{"compound": "trigonal Sn₂InPd", "space_group": "P-3m1, #164", "system": "+2.4% biaxial strain in the (10-10) plane", "method": "PET-OMat-S (machine-learned potential)", "volume [Å³/atom]": 25.3}